First-principles data

Task: estimate the hybrid DFT (HSE06) result for RbSnVBr6 in P312.
Answer: max abs(m) in V atomic spheres 2.44 μB and max abs(m) in Sn atomic spheres 0.19 μB

Q: What does r2SCAN+rVV10 give for AgCuIn2Te4 in I-42m?
A: The B/G ratio is 2.82, the speed of sound (longitudinal) is 3.46 km s⁻¹, the transverse sound velocity is 1.70 km s⁻¹, the average sound speed v_avg is 1.91 km s⁻¹, the Debye temperature TD is 180 K and the κL,min is 0.38 W m⁻¹ K⁻¹.

Task: estimate the r2SCAN+rVV10 result for TaMo2Te4Se2 in R3m.
Answer: per-atom electron population of the occupied Ta(5d) states 3.8, per-atom electron population of the occupied Mo(4d) states 5.5, occupied Mo 4d band center relative to the Fermi level -2.18 eV, per-atom electron population of the occupied Te(5s) states 1.8, occupied Te 5s band center relative to the Fermi level -11.19 eV and per-atom electron population of the occupied Te(5p) states 4.1

Task: estimate the r2SCAN+U result for Rb2UBr5 in Pnma.
Answer: formation energy from the elements -2.0 eV atom⁻¹

Q: What does DFT (r2SCAN) give for Y3CuAl4 in Pmmn?
A: The ε2^inter(3 eV) is 12 and the ε2^inter(5 eV) is 7.4.

Task: estimate the DFT (r2SCAN) result for Ca3B2N4 in Cmce.
Answer: atomic volume 14 Å³ per atom

Q: What does r2SCAN+rVV10 give for NiPdSe4 in P2/m?
A: The formation energy from the elements is -0.3 eV atom⁻¹.

Q: What does DFT (r2SCAN) give for La2Ni3CuSi4 in P-4m2?
A: The plasma energy ħω_p is 4.56 eV, the rms electron group velocity at EF is 5.38 ×10⁵ m/s, the product of resistivity and mean free path is 13.0 ×10⁻¹⁶ Ω m², the minimum plasma energy ħω_p is 3.45 eV, the largest intraband plasma frequency is 5.02 eV and the ρλ product along the best axis is 10.8 ×10⁻¹⁶ Ω m².